DFT results

Q: What does r2SCAN with HSE06 band edges give for Cr_Al in Al₂Ba₂O₅ (Imma, no. 74) (site 4e at 0 0.25 0.07) (remark: The perfect crystal gains by a distortion that a defect or a carrier set off in another calculation, so it is probably unstable at 0 K, and these numbers are for the undistorted form)?
A: The emission width at 300 K (hole capture at charge 0) is 0.75 eV.

Q: What does r2SCAN with HSE06 band edges give for Tiᵢ in Ti₃Zn₂O₈ (P4₃32, no. 212) (remark: further charges may be stable)?
A: The emission width at 300 K (hole capture at charge +3) is 0.60 eV.

Q: What does r2SCAN+rVV10 with HSE06 band edges give for Se on In's site in In2Te2Se (Cc) (site 4a at 0.05 0.26 0.51)?
A: The emission width at 300 K (electron capture at charge 0) is 0.34 eV.

Task: estimate the r2SCAN+rVV10 with HSE06 band edges result for Hf on Zn's site in ZnTe (F-43m).
Answer: emission width at 300 K (electron capture at charge +2) 0.21 eV

Task: estimate the r2SCAN with HSE06 band edges result for Hᵢ in AlSiO₃ (P-31m, no. 162).
Answer: emission width at 300 K (electron capture at charge 0) 0.91 eV

Task: estimate the r2SCAN with HSE06 band edges result for interstitial H in Ba4PtTi2O10 (Cmce).
Answer: emission width at 300 K (hole capture at charge 0) 0.72 eV

Task: estimate the r2SCAN+rVV10 with HSE06 band edges result for As_Sn in Sn₂Ca₅As₆ (Pbam, no. 55).
Answer: emission width at 300 K (hole capture at charge -1) 0.25 eV

Task: estimate the r2SCAN with HSE06 band edges result for Cr_Zn in Zn₂Si₂AsP₃ (C2, no. 5).
Answer: emission width at 300 K (electron capture at charge +1) 0.20 eV